Calculated properties

Calculations on W(C₅H₅)(CO)₃H(s) (4 formula units per primitive cell of the P21/c molecular crystal) with PBE0-D4//rev-vdW-DF2 (remark: the same calculation in rev-vdW-DF2 missed its lab check on differences between like compounds) yield a static-lattice sublimation energy of 87.4 kJ mol⁻¹, an enthalpy of sublimation at 298 K of 82.4 kJ mol⁻¹ and a D4 contribution to ΔE_sub (static) of 81.3 kJ mol⁻¹.
With r2SCAN+rVV10//rev-vdW-DF2, we obtain for the sublimation Ga2(OtBu)6(s) → Ga2(OtBu)6(g) (molecular crystal, space group P-1, 1 formula unit per primitive cell, hypothetical packing copied from the In analogue, an ordered model of a disordered crystal) (remark: the same calculation in rev-vdW-DF2 missed its lab check on differences between like compounds) a static-lattice sublimation energy of 145.5 kJ mol⁻¹ and an enthalpy of sublimation at 298 K of 142.1 kJ mol⁻¹.
Calculations on solid Ta(C5H15N2Si)2(C7H7)(NtBu) (C5H15N2Si has SMILES CN(C)[N-][Si](C)(C)C, C7H7 has SMILES [CH2-]c1ccccc1) (4 formula units per primitive cell of the P21/c molecular crystal) with r2SCAN-D4//rev-vdW-DF2 (remark: the same calculation in rev-vdW-DF2 missed its lab check on differences between like compounds) yield a static-lattice sublimation energy of 130.8 kJ mol⁻¹, a ΔH_sub(298 K) estimated as ΔE_static − 2RT of 125.9 kJ mol⁻¹ and a D4 contribution to ΔE_sub (static) of 91.8 kJ mol⁻¹.
With r2SCAN+rVV10//rev-vdW-DF2, we obtain for solid Ru(C11H16)(acac)2 (C11H16 has SMILES CC1=CCC2CC1CC=C2C) (4 formula units per primitive cell of the C2/c molecular crystal) (remark: the same calculation in rev-vdW-DF2 missed its lab check on differences between like compounds) a static-lattice sublimation energy of 135.2 kJ mol⁻¹ and a ΔH_sub(298 K) estimated as ΔE_static − 2RT of 130.2 kJ mol⁻¹.
Calculations on solid Ga(C13H35N3Si3)Cl (C13H35N3Si3 has SMILES C[Si](C)(C)[N-]CCN(CC[N-][Si](C)(C)C)[Si](C)(C)C) (molecular crystal, sp. gr. P21/c, Z(primitive) = 4, assumed isotypic with the Al analogue) with rev-vdW-DF2 (remark: this method missed its lab check on differences between like compounds; this functional's sublimation energies depend on the pseudopotentials) yield a static-lattice sublimation energy of 133.8 kJ mol⁻¹, a ΔH_sub(298 K) estimated as ΔE_static − 2RT of 128.9 kJ mol⁻¹, a crystal dissociation energy into unrelaxed monomers of 142.4 kJ mol⁻¹ and a negative of the intramolecular strain energy in the crystal of -8.6 kJ mol⁻¹.
With PBE0-D4//rev-vdW-DF2, we obtain for solid In2(C10H22N2O2)(Me)4 (C10H22N2O2 has SMILES CC(C)(C)N([O-])CCN([O-])C(C)(C)C) (molecular crystal, sp. gr. C2/c, Z(primitive) = 2, assumed isotypic with the Ga analogue) (remark: the same calculation in rev-vdW-DF2 missed its lab check on differences between like compounds; the real compound may be bridged, and far less volatile) a static-lattice sublimation energy of 104.6 kJ mol⁻¹, a ΔH_sub(298 K) estimated as ΔE_static − 2RT of 99.7 kJ mol⁻¹ and a D4 contribution to ΔE_sub (static) of 114.4 kJ mol⁻¹.
Calculations on solid Zn(tmeda)(C4H7)2 (C4H7 has SMILES [CH-]=C(C)C) (4 formula units per primitive cell of the P21/c molecular crystal) with r2SCAN-D4//rev-vdW-DF2 (remark: the same calculation in rev-vdW-DF2 missed its lab check on differences between like compounds) yield a static-lattice sublimation energy of 114.0 kJ mol⁻¹, a ΔH_sub(298 K) estimated as ΔE_static − 2RT of 109.1 kJ mol⁻¹ and a D4 contribution to ΔE_sub (static) of 68.4 kJ mol⁻¹.
With r2SCAN+rVV10//rev-vdW-DF2, we obtain for the sublimation 1/2 Rh2(cod)2Cl2(s) → RhC8ClH12(g) (4 formula units per primitive cell of the P21/c molecular crystal) (remark: the same calculation in rev-vdW-DF2 missed its lab check on differences between like compounds) a static-lattice sublimation energy of 193.9 kJ mol⁻¹ and a ΔH_sub(298 K) estimated as ΔE_static − 2RT of 188.9 kJ mol⁻¹.
With PBE0-D4//rev-vdW-DF2, we obtain for the sublimation 1/2 Ga2(OSiMe3)2H4(s) → GaC3H11OSi(g) (molecular crystal, sp. gr. C2/c, Z(primitive) = 2, assumed isotypic with the Al analogue) (remark: the same calculation in rev-vdW-DF2 missed its lab check on differences between like compounds) a static-lattice sublimation energy of 146.3 kJ mol⁻¹ and a ΔH_sub(298 K) estimated as ΔE_static − 2RT of 141.3 kJ mol⁻¹.
Calculations on solid Ru(C5H4SiMe3)2 (C5H4SiMe3 has SMILES C[Si](C)(C)c1cc[cH-]c1) (molecular crystal, sp. gr. P21/c, Z(primitive) = 2, assumed isotypic with the Fe analogue) with rev-vdW-DF2 (remark: this method missed its lab check on differences between like compounds; this functional's sublimation energies depend on the pseudopotentials) yield a static-lattice sublimation energy of 125.8 kJ mol⁻¹, a ΔH_sub(298 K) estimated as ΔE_static − 2RT of 120.8 kJ mol⁻¹, a crystal dissociation energy into unrelaxed monomers of 133.3 kJ mol⁻¹ and a negative of the intramolecular strain energy in the crystal of -7.5 kJ mol⁻¹.
Calculations on solid Sr(C9H23N3)(C2H12B2N)2 (C9H23N3 has SMILES CN(C)CCN(C)CCN(C)C, C2H12B2N has SMILES [BH3-][N+]([BH3-])(C)C) (molecular crystal, sp. gr. P21/c, Z(primitive) = 4, assumed isotypic with the Ba analogue) with rev-vdW-DF2 (remark: this method missed its lab check on differences between like compounds; this functional's sublimation energies depend on the pseudopotentials) yield a static-lattice sublimation energy of 151.2 kJ mol⁻¹, a ΔH_sub(298 K) estimated as ΔE_static − 2RT of 146.3 kJ mol⁻¹, a crystal dissociation energy into unrelaxed monomers of 158.2 kJ mol⁻¹ and a negative of the intramolecular strain energy in the crystal of -7.0 kJ mol⁻¹.
With r2SCAN+rVV10//rev-vdW-DF2, we obtain for solid Ru(C7H7O)(C5H5) (C7H7O has SMILES CC([O-])=C1C=CC=C1) (4 formula units per primitive cell of the P21/c molecular crystal) (remark: the same calculation in rev-vdW-DF2 missed its lab check on differences between like compounds) a static-lattice sublimation energy of 119.3 kJ mol⁻¹ and a ΔH_sub(298 K) estimated as ΔE_static − 2RT of 114.3 kJ mol⁻¹.
Calculations on solid Hf(C6H6NO)2(NMe2)2 (C6H6NO has SMILES Cc1cccc([O-])n1) (molecular crystal, sp. gr. P-1, Z(primitive) = 2, assumed isotypic with the Ti analogue) with r2SCAN-D4//rev-vdW-DF2 (remark: the same calculation in rev-vdW-DF2 missed its lab check on differences between like compounds) yield a static-lattice sublimation energy of 121.8 kJ mol⁻¹, a ΔH_sub(298 K) estimated as ΔE_static − 2RT of 116.9 kJ mol⁻¹ and a D4 contribution to ΔE_sub (static) of 78.7 kJ mol⁻¹.
Calculations on solid Ti(C6H8N)(NMe2)2Cl (C6H8N has SMILES Cc1ccc(C)[n-]1) (molecular crystal, space group P21/c, 4 formula units per primitive cell) with PBE0-D4//rev-vdW-DF2 (remark: the same calculation in rev-vdW-DF2 missed its lab check on differences between like compounds) yield a static-lattice sublimation energy of 96.8 kJ mol⁻¹, a ΔH_sub(298 K) estimated as ΔE_static − 2RT of 91.9 kJ mol⁻¹ and a D4 contribution to ΔE_sub (static) of 93.6 kJ mol⁻¹.
Calculations on solid Zn(C8H17N2)2 (C8H17N2 has SMILES C=C([N-]N(C)C)C(C)(C)C) (2 formula units per primitive cell of the P-1 molecular crystal) with rev-vdW-DF2 (remark: this method missed its lab check on differences between like compounds; this functional's sublimation energies depend on the pseudopotentials) yield a static-lattice sublimation energy of 118.3 kJ mol⁻¹, a ΔH_sub(298 K) estimated as ΔE_static − 2RT of 113.3 kJ mol⁻¹, a crystal dissociation energy into unrelaxed monomers of 122.7 kJ mol⁻¹ and a negative of the intramolecular strain energy in the crystal of -4.4 kJ mol⁻¹.
With r2SCAN+rVV10//rev-vdW-DF2, we obtain for solid Ga(C9H19N2)2Cl (C9H19N2 has SMILES CCC(=NC(C)C)[N-]C(C)C) (molecular crystal, space group C2/c, 2 formula units per primitive cell, hypothetical packing copied from the Al analogue) (remark: the same calculation in rev-vdW-DF2 missed its lab check on differences between like compounds) a static-lattice sublimation energy of 139.0 kJ mol⁻¹ and a ΔH_sub(298 K) estimated as ΔE_static − 2RT of 134.0 kJ mol⁻¹.